Q: What does RPBE give for a single Mg adatom on bare C54-TiSi2(001) (unreacted adsorbed state) (remark: the same calculation in r2SCAN+rVV10 missed its lab check; rests on an intact structure that is metastable against reacting with the surface; the thin slab distorts; the surface is metastable, as it has a lower form)?
A: The binding energy relative to the free atom (positive = bound) is 0.70 eV.

Q: What does rev-vdW-DF2 give for SiF2(CH3)2* → SiF(CH3)2* + F* on Pt(111) (remark: not checked against measurements)?
A: The ΔE_r (each adsorbed species calculated separately) is 1.12 eV.

Q: What does harmonic transition-state theory on RPBE//rev-vdW-DF2 give for Si(CH3)3(OC(CH3)(CHC(CH3)(O)))* dissociation to CH3* + Si(CH3)2(OC(CH3)(CHC(CH3)(O)))* on the (111) facet of copper?
A: The log10 of the reverse reaction rate per site in s⁻¹ at unit coverages and 300 °C is 2.3 and the log10 of the reaction probability per incident gas molecule at 300 °C is -31.7.

Q: What does r²SCAN with HSE06 band edges give for Re on Al's site in InAl3As4 [P-43m] (an ordered alloy, in the growth that favours it most, with chemical potentials relative to the elements of 0 eV for Re and -1.09 eV for Al) (remark: not checked against measurements)?
A: The charge-state +3 formation energy (E_F at the VB maximum) is 2.21 eV, the charge-state +2 formation energy (E_F at the VB maximum) is 1.70 eV, the charge-state +1 formation energy (E_F at the VB maximum) is 2.03 eV, the charge-state 0 formation energy (E_F at the VB maximum) is 2.84 eV, the charge-state -1 formation energy (E_F at the VB maximum) is 4.64 eV and the charge-state -2 formation energy (E_F at the VB maximum) is 7.11 eV.

Q: What does r²SCAN-D4//ωB97X-D3(BJ) give for the gas-phase protolysis Cu(P(CH3)3)Cp + HI → Cu(P(CH3)3)I + CpH (remark: the same calculation in ωB97M-V missed its lab check on transition metals' reaction enthalpies)?
A: The enthalpy of reaction at 298 K is -64.9 kJ/mol.

Q: What does r²SCAN on r²SCAN+rVV10 geometries give for a surface Al atom (bonded to 3 O, and to C of the adsorbate; 0.1 Å below the adsorbate-free surface's top heavy atom) beside intact adsorbed GaMe3 on bare a-Al2O3 (adsorbate coverage of 0.90 per nm²) (remark: one small patch, and a learned potential made the glass; partly dissociated, with a bond stretched by over 18%; at best metastable, as a reacted form is lower)?
A: The atoms-in-molecules (AIM) charge on Al in the ground state is 2.45 e and the Bader charge of Al with the core hole (hole charge included) is 2.81 e.

Q: What does r²SCAN ΔSCF on r²SCAN+rVV10 geometries give for an O atom (in C8H18HfO2; bonded to C and Hf, and to Hf of the surface) of the adsorbed product of the step O-H* + O-Hf(OtBu)3* → (O)2Hf(OtBu)2* + tBuOH (earlier: Hf(OtBu)4 binds at O-H and loses OtBu as tBuOH) on hydroxylated (-111) surface of monoclinic HfO2 with 2.3 terminal and 2.3 bridging OH groups per nm² (adsorbate coverage of 0.76 per nm²) (remark: its lab check passed, but had no case like this; the product may have lower forms)?
A: The binding energy E_b of the oxygen 1s level with respect to the vacuum level of the surface without adsorbates (calibrated to one measured line) is 535.95 eV, the O 1s relative binding energy (substrate line set to zero) is 0.74 eV, the initial-state O 1s chemical shift referenced to the substrate signal is 0.19 eV and the final-state contribution to the O 1s core-level shift relative to the substrate peak is 0.55 eV.

Q: What does r²SCAN on r²SCAN+rVV10 geometries give for a Cl atom (bonded to Zn of the surface; accepting 2 H bonds from O) of reacted MoO2Cl2 (split into ClHMoO3 (with OH from the slab, with no bond to the surface) and Cl (on Zn)) on hydroxylated wurtzite ZnO(10-10) with 3.0 terminal OH, 3.0 bridging OH and 3.0 H2O per nm² (adsorbate coverage of 0.75 per nm²) (remark: other products may be lower)?
A: The atoms-in-molecules (AIM) charge on Cl in the ground state is -0.68 e, the Bader charge of Cl with the core hole (hole charge included) is 0.04 e and the Bader electron gain ΔN of the adsorbate in response to core ionization (overestimates the transferred charge) is 0.24.